Simulation summary

Within HISS, Co on Hf's site in monoclinic HfO2 in P21/c (net spin 4 μB at charge +1 and 5 μB at charge 0, in a metastable form at charge +1) (remark: the same atoms are lower as another defect; may be a broken-symmetry spin state; such values missed their lab check) is found to have a vertical photoluminescence energy for electron capture at charge +1 of 4.33 eV.